Relaxed structures from a DFT study of Be on Ga's site at the Ga core of the Frank partial of vacancy type in GaAs (F-43m)

They can include metastable forms and reference structures, such as a clean host or a free molecule. Learned potentials proposed many of the starting structures, and made any amorphous part.

The defect in the dipole's cell (As308BeGa307, charge +1), relaxed in r2SCAN:
616
Lattice="21.3215 -21.2769 -1.8854 20.0624 21.2769 1.9412 0 0 16.0337" pbc="T T T"
As 23.968 -11.875 0.049
Ga 26.285 -11.045 0.026
As 26.286 -8.585 0.03
Ga 28.527 -7.613 0.002
As 33.068 -7.43 0.035
Ga 7.868 -6.643 0.042
As 28.499 -5.199 0.025
Ga 24.009 -4.541 0.04
As 7.918 -4.173 0.031
Ga 30.53 -3.869 0.015
Ga 10.281 -3.619 -0.033
Ga 3.359 -2.958 0.029
Ga 29.539 -1.678 0.008
Ga 26.39 -1.2 0.037
As 3.501 -0.472 0.042
As 19.11 -18.341 0.091
Ga 21.497 -17.579 0.093
As 21.584 -15.117 0.072
Ga 23.94 -14.34 0.059
Ga 16.941 -14.109 0.076
As 16.998 -11.642 0.07
Ga 19.344 -10.952 0.064
Ga 12.43 -10.408 0.077
As 19.378 -8.5 0.062
As 12.447 -7.953 0.089
Ga 21.699 -7.755 0.051
Ga 14.814 -7.392 0.058
Ga 35.281 -6.247 0.055
As 21.71 -5.308 0.053
As 14.847 -4.959 0.06
Ga 17.191 -4.326 0.065
As 35.284 -3.722 0.051
Ga 37.649 -2.844 0.055
As 24.13 -2.107 0.052
As 17.245 -1.907 0.085
Ga 19.556 -1.169 0.062
Ga 12.705 -0.593 0.094
As 37.715 -0.351 0.05
Ga 14.954 2.124 0.214
As 12.6 1.74 0.87
Ga 9.47 7.571 1.784
As 7.36 6.184 1.937
As 14.091 7.665 1.922
As 9.533 10.035 1.874
As 16.308 11.031 1.948
Ga 11.68 11.346 1.916
Ga 27.459 -14.294 2.033
As 27.471 -11.788 2.038
Ga 29.682 -10.629 2.014
As 29.753 -8.155 2.025
Ga 25.148 -7.772 2.037
Ga 31.875 -6.786 2.041
As 25.146 -5.317 2.045
Ga 27.394 -4.376 2.021
As 31.899 -4.204 2.013
As 4.509 -3.837 2.031
Ga 6.898 -3.169 2.033
Ga 22.978 -1.242 2.034
As 7.176 -0.654 2.022
As 34.067 -0.286 2.044
Ga 4.817 0.316 2.02
As 22.989 1.182 2.045
Ga 25.294 1.959 2.039
As 4.971 2.818 2.009
As 32.144 3.431 2.034
Ga 7.377 3.605 2.017
Ga 34.53 4.012 2.025
As 25.303 4.362 2.022
As 18.536 4.528 2.041
Ga 27.654 4.907 2.019
Ga 20.824 5.306 2.023
As 34.645 6.503 2.012
As 27.73 7.343 2.006
As 20.846 7.745 1.99
Ga 30.106 7.856 2.007
Ga 23.16 8.481 1.994
Ga 16.338 8.589 1.961
As 30.126 10.314 1.998
As 23.189 10.923 1.98
Ga 25.531 11.6 1.987
Ga 18.615 11.868 1.962
As 25.566 14.048 1.976
As 18.639 14.324 1.954
Ga 20.981 15.105 1.965
As 21.049 17.564 1.957
As 22.683 -18.407 2.102
Ga 17.943 -17.49 2.094
As 25.119 -15.148 2.066
As 18.063 -15.013 2.08
Ga 20.424 -14.278 2.077
As 20.478 -11.815 2.067
As 13.544 -11.347 2.07
Ga 22.814 -11.047 2.055
Ga 15.896 -10.723 2.073
As 22.839 -8.587 2.053
As 15.92 -8.271 2.073
As 8.961 -7.571 2.054
Ga 18.266 -7.625 2.066
Ga 11.31 -6.966 2.063
As 18.291 -5.188 2.069
As 11.326 -4.482 2.069
Ga 20.602 -4.455 2.056
Ga 13.734 -4.114 2.066
Ga 34.101 -2.875 2.053
As 20.679 -2.018 2.056
As 27.781 -1.957 2.101
As 13.709 -1.718 2.074
Ga 16.084 -1.071 2.079
Ga 38.959 0.457 2.051
Ga 31.821 0.941 2.077
As 16.256 1.321 2.09
Ga 18.521 2.098 2.059
Ga 13.993 5.269 2.125
As 11.569 4.75 2.536
As 12.745 1.501 3.385
As 10.849 6.89 3.66
Ga 12.896 8.287 3.905
As 12.891 10.723 3.923
As 15.151 14.256 3.943
As 17.509 17.601 3.947
As 19.974 20.877 3.948
Ga 26.276 -11.042 4.044
As 26.283 -8.575 4.045
As 12.448 -7.943 4.044
Ga 28.52 -7.591 4.027
As 33.074 -7.45 4.04
As 28.478 -5.16 4.038
Ga 23.994 -4.561 4.048
Ga 30.648 -4.108 4.045
As 35.292 -3.727 4.049
Ga 3.359 -2.961 4.028
Be 28.928 -1.297 4.019
Ga 26.263 -1.229 4.046
As 3.506 -0.476 4
Ga 1.168 0.397 3.995
Ga 35.373 0.523 4.036
Ga 21.856 2.022 4.049
Ga 15.041 2.117 4.026
As 8.556 2.613 4.045
As 35.623 3.046 4.032
Ga 3.752 3.65 3.995
As 28.749 4.037 4.025
As 21.913 4.455 4.035
Ga 31.124 4.463 4.035
Ga 24.219 5.195 4.039
Ga 17.431 5.351 4.044
As 31.207 6.921 4.016
Ga 33.571 7.469 4.019
As 24.273 7.623 3.998
As 17.439 7.784 3.985
Ga 26.616 8.268 3.984
Ga 19.736 8.588 3.996
As 26.645 10.702 3.984
As 19.75 11.036 3.973
Ga 29.019 11.245 3.999
Ga 15.134 11.777 3.951
Ga 22.078 11.797 3.981
As 22.123 14.253 3.971
Ga 24.478 14.966 3.982
Ga 17.473 15.133 3.956
Ga 19.88 18.401 3.957
As 19.111 -18.342 4.102
Ga 21.499 -17.583 4.106
As 21.583 -15.119 4.084
Ga 23.938 -14.342 4.073
Ga 16.939 -14.116 4.082
As 23.962 -11.875 4.062
As 16.996 -11.649 4.074
Ga 19.342 -10.957 4.071
Ga 12.436 -10.398 4.058
As 19.374 -8.506 4.069
Ga 21.695 -7.764 4.059
Ga 14.812 -7.373 4.083
Ga 7.861 -6.64 4.058
Ga 35.283 -6.253 4.057
As 21.698 -5.319 4.06
As 14.838 -4.935 4.093
Ga 17.187 -4.323 4.075
As 7.903 -4.166 4.062
Ga 37.655 -2.844 4.063
As 24.041 -2.129 4.053
As 17.246 -1.904 4.065
Ga 19.557 -1.162 4.055
Ga 12.71 -0.785 4.134
As 37.718 -0.351 4.054
Ga 8.25 0.109 4.147
As 30.53 0.198 4.053
As 26.397 1.147 4.054
As 19.559 1.267 4.09
As 15.169 4.511 4.085
Ga 10.271 -3.644 4.176
Ga 11.027 3.094 4.25
As 10.355 -1.224 4.815
Ga 28.673 1.727 4.788
Ga 9.558 7.324 5.785
As 9.598 9.882 5.831
As 7.348 6.146 5.899
As 13.994 7.533 5.938
Ga 11.682 11.317 5.923
Ga 27.493 -14.315 6.046
As 27.486 -11.805 6.035
Ga 29.712 -10.674 5.956
As 29.766 -8.185 6.009
Ga 31.875 -6.789 6.036
As 25.146 -5.313 6.049
As 4.473 -3.852 6.041
As 27.802 -1.953 5.973
Ga 4.67 0.337 6.03
Ga 31.901 0.816 6.029
Ga 25.216 1.922 6.039
As 4.954 2.82 5.999
As 32.142 3.368 6.015
Ga 7.377 3.596 6.017
Ga 34.515 4.002 6.032
As 25.341 4.344 6.024
Ga 27.683 5.022 5.999
Ga 20.807 5.295 6.04
As 34.643 6.494 6.025
As 27.717 7.426 5.998
As 20.858 7.737 5.996
Ga 30.108 7.873 6.013
Ga 16.251 8.52 5.979
Ga 23.17 8.482 6
As 30.133 10.327 6.005
As 23.191 10.922 5.988
As 16.284 10.985 5.961
Ga 25.536 11.58 5.994
Ga 18.595 11.845 5.974
As 25.565 14.034 5.989
As 18.631 14.308 5.963
Ga 20.975 15.097 5.971
As 21.047 17.559 5.962
As 22.695 -18.406 6.114
Ga 17.94 -17.488 6.101
As 25.137 -15.149 6.074
As 18.06 -15.01 6.089
Ga 20.421 -14.277 6.085
As 20.476 -11.813 6.076
As 13.537 -11.321 6.076
Ga 22.81 -11.044 6.066
Ga 15.897 -10.733 6.078
As 22.838 -8.585 6.063
As 15.923 -8.288 6.075
Ga 25.145 -7.767 6.052
As 8.975 -7.579 6.06
Ga 18.265 -7.629 6.074
Ga 11.359 -7.095 6.076
As 18.287 -5.194 6.076
As 11.412 -4.667 6.083
Ga 20.597 -4.46 6.067
Ga 27.392 -4.368 6.051
As 31.903 -4.206 6.075
Ga 13.746 -4.011 6.1
Ga 6.84 -3.17 6.064
Ga 34.119 -2.897 6.051
As 20.65 -2.026 6.072
As 13.857 -1.566 6.142
Ga 22.953 -1.253 6.068
Ga 16.205 -1.029 6.088
As 6.927 -0.639 6.083
As 34.137 -0.319 6.051
Ga 38.968 0.456 6.06
As 22.941 1.17 6.05
As 16.055 1.374 6.133
Ga 18.386 2.114 6.079
As 18.507 4.539 6.068
Ga 13.897 5.082 6.071
As 12.109 3.439 6.382
As 10.385 -1.189 7.342
Ga 28.632 1.821 7.265
As 10.706 6.867 7.842
Ga 12.828 8.208 7.934
As 12.874 10.675 7.932
As 15.145 14.25 7.95
Ga 26.285 -11.046 8.045
As 26.286 -8.585 8.05
Ga 28.526 -7.615 8.028
As 33.069 -7.433 8.045
As 28.499 -5.202 8.035
As 7.918 -4.174 8.048
Ga 10.281 -3.62 7.984
Ga 3.359 -2.958 8.047
As 24.128 -2.109 8.041
Ga 26.389 -1.205 8.021
Ga 8.336 0.204 7.963
Ga 1.166 0.398 8.035
As 26.41 1.169 8.023
As 8.588 2.821 8.045
As 35.62 3.047 8.039
Ga 3.772 3.651 8.005
As 28.742 4.114 8.002
As 21.923 4.453 8.038
Ga 31.131 4.465 8.005
Ga 24.226 5.194 8.012
As 31.215 6.925 8.013
Ga 33.572 7.49 8.021
As 24.272 7.621 8.009
As 17.447 7.784 7.98
Ga 26.617 8.256 8.02
Ga 19.742 8.585 7.99
As 26.644 10.693 8.005
As 19.751 11.033 7.979
Ga 29.013 11.242 8.008
Ga 15.113 11.763 7.955
Ga 22.076 11.792 7.989
As 22.114 14.246 7.98
Ga 24.465 14.955 7.986
Ga 17.47 15.131 7.962
As 17.511 17.602 7.957
Ga 19.886 18.404 7.965
As 20 20.881 7.956
As 19.109 -18.341 8.108
Ga 21.496 -17.579 8.11
As 21.584 -15.117 8.088
Ga 23.94 -14.34 8.076
Ga 16.949 -14.1 8.093
As 23.968 -11.876 8.066
As 17.002 -11.636 8.086
Ga 19.347 -10.948 8.081
Ga 12.432 -10.406 8.093
As 19.379 -8.498 8.078
As 12.447 -7.951 8.105
Ga 21.7 -7.754 8.068
Ga 14.814 -7.391 8.075
Ga 7.869 -6.644 8.059
Ga 35.281 -6.248 8.064
As 21.71 -5.307 8.067
As 14.847 -4.959 8.077
Ga 24.008 -4.542 8.058
Ga 17.191 -4.326 8.084
Ga 30.532 -3.875 8.071
As 35.286 -3.724 8.068
Ga 37.65 -2.845 8.073
As 17.244 -1.907 8.107
Ga 29.54 -1.686 8.083
Ga 19.555 -1.168 8.089
Ga 12.705 -0.594 8.112
As 3.501 -0.473 8.059
As 37.717 -0.351 8.066
As 30.54 0.495 8.059
Ga 35.372 0.523 8.067
As 19.566 1.262 8.053
Ga 21.862 2.021 8.055
As 15.11 4.527 8.116
Ga 17.387 5.353 8.078
Ga 14.955 2.123 8.233
Ga 10.73 4.354 8.161
As 12.601 1.739 8.888
Ga 9.47 7.57 9.8
As 14.091 7.665 9.938
As 9.532 10.034 9.891
Ga 11.681 11.344 9.922
Ga 29.683 -10.62 10.03
As 29.759 -8.152 10.046
Ga 27.399 -4.384 10.045
As 4.509 -3.839 10.048
As 27.73 -1.955 10.041
As 7.176 -0.654 10.039
Ga 4.817 0.316 10.037
Ga 25.296 1.957 10.043
As 4.971 2.818 10.026
As 32.163 3.479 10.036
Ga 7.377 3.604 10.034
Ga 34.547 4.035 10.041
As 25.304 4.361 10.034
Ga 27.65 4.923 10.026
Ga 20.826 5.306 10.041
As 7.36 6.184 9.954
As 34.655 6.519 10.029
As 27.729 7.355 10.015
As 20.847 7.744 10.008
Ga 30.108 7.857 10.019
Ga 23.162 8.48 10.011
Ga 16.338 8.589 9.978
As 30.127 10.315 10.013
As 23.19 10.922 9.997
As 16.308 11.032 9.965
Ga 25.532 11.597 9.999
Ga 18.615 11.868 9.98
As 25.567 14.046 9.992
As 18.639 14.324 9.971
Ga 20.981 15.105 9.982
As 21.049 17.564 9.976
As 22.683 -18.407 10.119
Ga 17.943 -17.488 10.111
As 25.119 -15.148 10.083
As 18.065 -15.01 10.097
Ga 20.426 -14.277 10.094
Ga 27.46 -14.292 10.05
As 20.479 -11.814 10.084
As 27.474 -11.787 10.056
As 13.55 -11.336 10.087
Ga 22.814 -11.047 10.072
Ga 15.901 -10.715 10.09
As 22.839 -8.588 10.07
As 15.924 -8.265 10.09
Ga 25.146 -7.77 10.057
As 8.963 -7.572 10.071
Ga 18.27 -7.62 10.083
Ga 11.311 -6.965 10.08
Ga 31.888 -6.775 10.058
As 25.147 -5.318 10.058
As 18.297 -5.183 10.087
As 11.327 -4.481 10.086
Ga 20.609 -4.451 10.075
As 31.892 -4.263 10.057
Ga 13.735 -4.113 10.084
Ga 6.898 -3.169 10.05
Ga 34.063 -2.918 10.065
As 20.702 -2.015 10.073
As 13.71 -1.717 10.093
Ga 23.011 -1.245 10.056
Ga 16.086 -1.071 10.101
As 34.077 -0.299 10.061
Ga 38.958 0.457 10.069
Ga 31.893 1.001 10.058
As 22.992 1.18 10.057
As 16.257 1.321 10.11
Ga 18.523 2.098 10.079
As 18.538 4.528 10.059
Ga 13.992 5.27 10.141
As 11.569 4.751 10.553
As 12.745 1.502 11.403
As 10.848 6.891 11.677
Ga 12.893 8.291 11.918
As 12.887 10.728 11.936
Ga 28.509 -7.579 12.044
Ga 3.359 -2.961 12.044
Ga 29.554 -1.686 12.037
As 3.506 -0.477 12.017
Ga 1.168 0.397 12.013
Ga 15.041 2.12 12.044
As 35.622 3.051 12.049
Ga 3.752 3.651 12.012
As 31.215 6.937 12.033
Ga 33.579 7.482 12.036
As 24.275 7.621 12.015
As 17.438 7.786 12.002
Ga 26.615 8.274 11.998
Ga 19.736 8.589 12.013
As 26.646 10.706 12
As 19.75 11.037 11.991
Ga 29.021 11.244 12.015
Ga 15.131 11.779 11.967
Ga 22.078 11.796 11.998
As 15.147 14.258 11.959
As 22.123 14.253 11.989
Ga 24.478 14.964 11.998
Ga 17.47 15.133 11.972
As 17.506 17.601 11.966
Ga 19.877 18.401 11.974
As 19.974 20.877 11.965
As 19.11 -18.342 12.119
Ga 21.498 -17.583 12.124
As 21.582 -15.119 12.101
Ga 23.938 -14.343 12.091
Ga 16.947 -14.106 12.099
As 23.961 -11.877 12.079
As 17.002 -11.641 12.091
Ga 19.347 -10.95 12.088
Ga 26.274 -11.042 12.061
Ga 12.44 -10.393 12.076
As 26.281 -8.581 12.062
As 19.38 -8.5 12.086
As 12.451 -7.938 12.061
Ga 21.701 -7.756 12.076
As 33.074 -7.456 12.059
Ga 14.815 -7.369 12.101
Ga 7.862 -6.64 12.075
Ga 35.277 -6.255 12.074
As 21.711 -5.31 12.077
As 28.496 -5.179 12.054
As 14.842 -4.932 12.11
Ga 24.009 -4.546 12.065
Ga 17.191 -4.321 12.093
As 7.903 -4.167 12.079
Ga 30.55 -3.874 12.057
As 35.28 -3.729 12.067
Ga 37.643 -2.845 12.08
As 24.11 -2.112 12.068
As 17.258 -1.902 12.083
Ga 19.574 -1.163 12.072
Ga 26.362 -1.211 12.06
As 37.716 -0.351 12.071
As 30.544 0.506 12.059
Ga 35.371 0.523 12.056
As 26.403 1.163 12.059
As 19.565 1.267 12.107
Ga 21.863 2.02 12.065
As 8.555 2.613 12.062
As 28.741 4.119 12.052
As 15.168 4.514 12.103
As 21.917 4.453 12.051
Ga 31.128 4.483 12.053
Ga 24.223 5.192 12.057
Ga 17.431 5.352 12.061
Ga 10.271 -3.644 12.192
Ga 12.709 -0.785 12.151
Ga 8.25 0.11 12.164
Ga 11.027 3.095 12.267
As 10.354 -1.224 12.832
Ga 28.619 1.833 12.813
Ga 9.557 7.33 13.803
As 9.596 9.885 13.848
As 7.349 6.147 13.916
Ga 11.68 11.32 13.941
Ga 29.713 -10.664 13.973
As 29.771 -8.18 14.021
Ga 4.67 0.337 14.047
As 4.954 2.82 14.016
As 32.159 3.416 14.047
Ga 7.377 3.598 14.034
As 25.346 4.344 14.044
Ga 27.675 5.065 14.033
As 34.652 6.511 14.042
As 13.99 7.54 13.954
As 27.714 7.459 14.025
As 20.859 7.736 14.013
Ga 30.112 7.878 14.034
Ga 16.249 8.523 13.995
Ga 23.171 8.481 14.017
As 30.137 10.332 14.024
As 23.191 10.921 14.005
As 16.281 10.987 13.978
Ga 25.537 11.579 14.012
Ga 18.593 11.846 13.99
As 25.566 14.033 14.006
As 18.628 14.309 13.98
Ga 20.973 15.096 13.988
As 21.046 17.559 13.979
As 22.695 -18.406 14.131
Ga 17.939 -17.488 14.119
As 25.137 -15.148 14.091
As 18.06 -15.01 14.106
Ga 20.42 -14.277 14.103
Ga 27.494 -14.313 14.063
As 20.476 -11.813 14.094
As 27.489 -11.804 14.052
As 13.538 -11.319 14.094
Ga 22.81 -11.044 14.083
Ga 15.898 -10.731 14.096
As 22.837 -8.585 14.08
As 15.925 -8.286 14.093
Ga 25.143 -7.765 14.066
As 8.976 -7.577 14.077
Ga 18.268 -7.627 14.091
Ga 11.36 -7.094 14.093
Ga 31.885 -6.771 14.053
As 25.147 -5.313 14.07
As 18.293 -5.191 14.094
As 11.413 -4.666 14.1
Ga 20.605 -4.458 14.082
Ga 27.397 -4.374 14.059
As 31.89 -4.256 14.063
Ga 13.747 -4.01 14.116
As 4.473 -3.852 14.057
Ga 6.84 -3.17 14.08
Ga 34.078 -2.932 14.072
As 20.676 -2.024 14.088
As 27.748 -1.948 14.065
Ga 22.989 -1.255 14.077
Ga 16.207 -1.028 14.1
As 6.927 -0.639 14.1
As 34.133 -0.328 14.067
Ga 38.966 0.455 14.077
Ga 31.945 0.883 14.058
As 22.949 1.17 14.069
As 16.057 1.375 14.149
Ga 25.225 1.917 14.057
Ga 18.389 2.114 14.095
Ga 34.532 4.025 14.051
As 18.508 4.54 14.085
Ga 13.895 5.088 14.088
Ga 20.809 5.295 14.056
As 13.859 -1.565 14.157
As 12.108 3.443 14.398
Ga 28.621 1.837 15.283
As 10.386 -1.188 15.358
As 10.706 6.869 15.859
Ga 8.337 0.205 15.979
Ga 3.772 3.651 16.021
As 28.74 4.128 16.019
Ga 31.13 4.467 16.047
Ga 24.227 5.193 16.03
As 31.216 6.928 16.038
Ga 33.573 7.492 16.042
As 24.272 7.621 16.028
As 17.446 7.785 15.996
Ga 12.826 8.214 15.954
Ga 19.742 8.585 16.006
As 12.87 10.68 15.954
As 26.643 10.698 16.029
As 19.75 11.033 15.995
Ga 29.014 11.243 16.026
Ga 15.111 11.765 15.974
Ga 22.076 11.792 16.005
As 22.113 14.246 15.996
As 15.141 14.252 15.97
Ga 24.464 14.955 16.003
Ga 17.466 15.131 15.98
As 17.508 17.602 15.972
Ga 19.884 18.404 15.981
As 19.999 20.881 15.973
Ga 1.167 0.398 16.052
As 30.535 0.505 16.052
Ga 35.367 0.523 16.078
As 26.41 1.172 16.059
As 19.569 1.262 16.069
Ga 21.865 2.021 16.072
As 8.588 2.821 16.062
As 35.619 3.047 16.055
As 15.109 4.529 16.131
As 21.923 4.453 16.055
Ga 17.386 5.354 16.094
Ga 26.614 8.264 16.051
Ga 10.729 4.357 16.177
